DFT results

Q: What does SevenNet-0 (machine-learned potential) give for Pb2MgSnS4 in Pmm2?
A: The lowest zone-center optical phonon frequency (negative if imaginary) is -92.50 cm-1.

Task: estimate the MACE-MPA-0 (machine-learned potential) result for CdZn₆Te₇ in R3m.
Answer: lowest zone-center optical phonon frequency (negative if imaginary) 19.66 cm-1

Task: estimate the PET-OMat-S (machine-learned potential) result for CoNi₄Fe₃ in Cmm2.
Answer: lowest zone-center optical phonon frequency (negative if imaginary) 117.4 cm-1

Task: estimate the SevenNet-l3i5 (machine-learned potential) result for Ru2RhNi2Al5 in R-3m.
Answer: lowest zone-center optical phonon frequency (negative if imaginary) 97.38 cm-1

Task: estimate the MACE-MPA-0 (machine-learned potential) result for Ta₂Ni₁₂Si₇ in P3̄.
Answer: lowest zone-center optical phonon frequency (negative if imaginary) -99.24 cm-1

Task: estimate the DFT (PBEsol) result for NiIrGe2 in P21/m.
Answer: lowest zone-center optical phonon frequency (negative if imaginary) 90.39 cm-1

Q: What does PET-OMAD-S (machine-learned potential) give for W₃CAs in Cmcm?
A: The lowest zone-center optical phonon frequency (negative if imaginary) is 65.06 cm-1.

In experiments on unstrained La2Si2O7 (phase not stated), the refractive index is 1.752 (at 589 nm, least principal value).
Q: What does DFT (PBEsol) give for H-type lanthanum pyrosilicate in P1̄ (-1.5% [010] uniaxial strain)?
A: The lowest zone-center optical phonon frequency (negative if imaginary) is 50.02 cm-1, the mean high-frequency relative permittivity is 3.783 and the orientationally averaged refractive index in the long-wavelength limit is 1.945.